Formula & Space group & Case & Theory & Remark & Result & lab value \\
\hline
ordered ZrSe₀.₇₅S₀.₂₅ & No. 5 & - & DFT-r2SCAN & - & volume 19.6 Å^3/atom & - \\
Rb₂CdSbH & No. 11 & substitutional In impurity at the Cd site, substitution level 1/6 & DFT-PBEsol & doubtful: it relaxed to a cell whose proportions differ from the given one's by over 8% & calculated widest band gap in the vicinity of the Fermi level 0.481 eV; calculated energy gap between occupied and unoccupied states 0.240 eV & - \\
Ba₃Sr₃Ca & No. 176 & (0001) slab, 13.7-Å-thick slab & HISS & doubtful: it includes the strain energy of another functional's geometry & surface formation energy 0.34 J m-2 & - \\
Mg3PdGa2Al3 & P31m & neutral Mg vacancy, 27-atom cell & DFT-r2SCAN & - & mean outward NN displacement Δr around the defect -0.048 Å; maximum atomic displacement in the host lattice 0.123 Å & - \\
Ni₃CuAl₄ & No. 229 & neutral Al monovacancy, 32-atom supercell & vdW-DF2 & - & electronic density of states near the Fermi level (within about 0.4 eV) 0.372 states/eV per atom & - \\
Hf₃TaSiGe & No. 39 & - & BLYP & doubtful: it includes the strain energy of another functional's geometry & ΔE_f -0.44 eV/atom & - \\
SrSn₂Se₃ & No. 26 & (010) slab, 11.0-Å-thick slab & DFT-r2SCAN & - & VBM depth below vacuum 4.99 eV & - \\
Pt5SnP & P4/mmm & neutral Sn vacancy, 28-atom cell, from the pure elements & r²SCAN+SOC & doubtful: it includes the strain energy of another functional's geometry & E_form 1.07 eV & - \\
Sn₂SiGe₃ & No. 25 & substitutional Bi impurity at the Ge site (next to 2 Ge and 2 Si), substitution level 1/12 & DFT-HSE06 & doubtful: it includes the strain energy of another functional's geometry & substitution energy 1.00 eV & - \\
Rh₂Pd₃ & - & (0001)-oriented film, ~11 Å slab cut parallel to {111} of the cubic parent structure, with Co occupying the outermost Rh sites & DFT-HSE06 & - & work function 4.37 eV & - \\
CaY₂Au₂CuIn₃ & No. 38 & (110) slab, 3.6-Å-thick slab & r²SCAN+SOC & - & work function 3.18 eV & - \\
LaSF & No. 187 & (11-20) slab, 8.2-Å-thick slab & DFT-HSE06 & - & calculated smallest valence-to-conduction band gap at the same k-point 3.010 eV & bulk LaSF (tetragonal, PbFCl type, P4/nmm): optical gap = 3.0 eV (diffuse reflectance) \\
LuAl₃C₃ & No. 194 & - & DFT-HSE06 & - & calculated widest band gap in the vicinity of the Fermi level 0.693 eV; calculated energy gap between occupied and unoccupied states 0.693 eV & - \\
MgAg₂TiSe₄ & No. 82 & - & DFT-r2SCAN & doubtful & electron band mass 1.09 mₑ & - \\
CrZn₄ & No. 87 & (110) slab, 12.6-Å-thick slab & DFT-r2SCAN & - & total magnetic moment per atom 0.74 μ_B/atom & - \\
ordered LaIr₂In₀.₅Ga₁.₅ & No. 115 & - & SCAN & - & electronic density of states near the Fermi level (within about 0.4 eV) 0.439 states/eV per atom & - \\
ZrNi₆Ge₆ & No. 162 & neutral Zr on the Ge site (site 1 of 3), vs. pure elements, 39 atoms/cell & BEEF-vdW & doubtful: it includes the strain energy of another functional's geometry & E_form 1.23 eV & - \\
TiNb₂Ga₂ & No. 127 & - & r²SCAN+SOC & - & electronic density of states near the Fermi level (within about 0.4 eV) 0.727 states/eV per atom & - \\
MnIrCoAl & F-43m & (110) surface, 4.1 Å film & DFT-r2SCAN & doubtful & surface formation energy 2.23 J m-2 & - \\
UBi₂O₆ & No. 164 & - & HSEsol & - & calculated E_g 3.23 eV & - \\
CaAg₂S₂ & No. 164 & (11-20) slab, 10.3-Å-thick slab & HISS & - & calculated smallest valence-to-conduction band gap at the same k-point 2.398 eV & - \\
ZrTaNi₄Si₄ & No. 65 & - & SG4 & - & polycrystalline longitudinal sound velocity 6.338 km s⁻¹; v_t (polycrystal) 3.324 km s⁻¹; Debye temperature from elastic constants 471.0 K & - \\
MgScHf & - & (100)-oriented film, with a thickness of about 8 Å & DFT (LDA) & - & work function 2.86 eV & - \\
ordered Mg₃PdAl₀.₅Ga₀.₅ & No. 25 & - & HISS+SOC & doubtful: it includes the strain energy of another functional's geometry & ΔE_mix vs. Pmmn Mg₃PdGa and Pmmn Mg₃PdAl 0.977 meV atom⁻¹ & - \\
Hf3S2SeTe3 & P31m & sheet, 1 layer & TM & doubtful: it includes the strain energy of another functional's geometry & ΔE_f -1.16 eV/atom & - \\
ordered Cs₂Cd₀.₅Zn₀.₅Pb & No. 12 & substitutional Hg impurity at the Zn site, substitution level 1/4 & mBEEF & doubtful: it includes the strain energy of another functional's geometry & substitution energy -0.56 eV & - \\
Sc₆Au₅Ag & - & (010)-oriented film, ~7 Å slab cut parallel to {110} of the cubic parent structure, with Pd occupying the outermost Au sites & DFT-PBEsol & - & mean NN distance 2.765 Å; distance between the outermost atomic planes 4.695 Å; nearest-neighbour separation between a substitutional atom and the host film 2.651 Å & - \\
UPd2S4 & C2/c & neutral Pd vacancy, 28-atom cell & DFT-r2SCAN & - & total spin moment per cell 6 μ_B; largest on-site spin moment 1.881 μ_B & - \\
WTiSn₂S₈ & No. 12 & neutral S monovacancy (next to 2 Sn and 1 Ti), vs. pure elements, 24 atoms/cell & DFT-PBEsol & - & E_form 0.52 eV & - \\
MgIn₂As₂ & - & (10-10)-oriented film, ~10 Å thick, indexed on the ordered crystal's axes, outermost In replaced by Tl & DFT-r2SCAN & - & work function 4.44 eV & - \\
RhSbSe4 & - & P substituting for Se (next to 1 Rh and 2 Sb) in a sheet, 1 in 24 & HISS & doubtful & calculated widest band gap in the vicinity of the Fermi level 0.941 eV & - \\
Ca₆SSe₃Te₂ & No. 12 & - & DFT-PBEsol & - & volume 26.7 Å^3/atom & - \\